DFT results

r2SCAN gives one impact of a neutral 25 eV Ne atom on rearranged configuration of F- and NH-bearing amorphous Si3N4 (incident along the normal, aimed at a point 0.1 Å from the highest Si atom, on a line that passes 0.69 Å from F 0.6 Å above the top and 0.10 Å from Si 0.8 Å below the top, slab at 0 K) (remark: not checked against measurements; one trajectory, not a mean; a learned potential made the glass) a net energy change of the relaxed slab plus any departed species at rest, relative to the pristine slab and the free projectile of 4.18 eV. RPBE on r2SCAN geometries predicts that one impact of a neutral 50 eV Ar atom on initially bare Si(100), with buckled dimers (p(2×2)), after adding 13.5 F per nm² (incident at 30° from the normal, on a line that passes 1.53 Å from F 1.0 Å above the top and 1.74 Å from F 0.9 Å above the top, slab at 0 K) (remark: not checked against measurements; a longer run might end differently; one trajectory, not a mean) has a net energy change of the relaxed slab plus any departed species at rest, relative to the pristine slab and the free projectile of 5.03 eV. RPBE on r2SCAN geometries predicts that one impact of a neutral 25 eV Kr atom on fluorinated monoclinic HfO2(-111), with 18.3 F per nm² (incident along the normal, aimed at a point 0.1 Å from the highest Hf atom, on a line that passes 0.54 Å from F 1.8 Å above the top and 0.10 Å from Hf at the top, slab at 0 K) (remark: not checked against measurements; one trajectory, not a mean) has a net energy change of the relaxed slab plus any departed species at rest, relative to the pristine slab and the free projectile of 1.26 eV. RPBE on r2SCAN geometries predicts that one impact of a neutral 50 eV Ar atom on α-quartz SiO2(0001) with 9.7 geminal silanols per nm² after 9.7 OH per nm² were exchanged for F (incident along the normal, aimed at a point 0.1 Å from the highest Si atom, on a line that passes 0.91 Å from F 1.3 Å above the top and 0.10 Å from Si at the top, slab at 0 K) (remark: not checked against measurements; one trajectory, not a mean) has a net energy change of the relaxed slab plus any departed species at rest, relative to the pristine slab and the free projectile of 7.90 eV.